Computed values

1. alpha-alumina in R-3c, Ga–Y complex (Ga_{Al}–Y_{Al}), charge -1, spin 1/2, about C1 symmetry, nucleus: O with 3 Al at 1.83 to 1.97 Å and 1 Ga at 1.88 Å, 1.88 Å from the atom with the most spin: HSE06 (remark: this charge is never the stable one) net p spin on the atom (in its PAW sphere) 0.025 electrons
2. monoclinic zirconia, Ir-for-Zr substitution (Ir_{Zr}), charge +1, spin 1, about C1 symmetry, nucleus: O with 1 Ir at 1.98 Å and 2 Zr at 2.20 to 2.22 Å, 1.98 Å from the atom with the most spin: HSE06 (remark: the ground state is unsure) net p spin on the atom (in its PAW sphere) 0.079 electrons
3. monoclinic hafnium oxide, Lu–Zr complex (Lu_{Hf}–Zr_{Hf}), charge +1, spin 1, about C1 symmetry, nucleus: O with 2 Hf at 2.11 to 2.27 Å and 1 Lu at 2.25 Å, with the most spin: HSE06 net p spin on the atom (in its PAW sphere) 0.646 electrons